## dissociation of adsorbed CH3C(CH2)(CH3)N into adsorbed CH3C(CH2)CH3 and adsorbed N on the N-terminated (10-11) surface of ε-TaN
RPBE//rev-vdW-DF2 results
activation barrier relative to the adsorbed reactant: 0.60 eV